DFT results

MoCu₅ (space group Cm, #8), on the lattice of MoRu5
functional: LDA
mean NN distance: 2.590 Å
Cu-site bond length averaged over the 12 nearest neighbours: 2.662 Å

half-Heusler TbNiSb
functional: PBEsol
remark: without LO-TO splitting
ω_max(Γ): 177 cm-1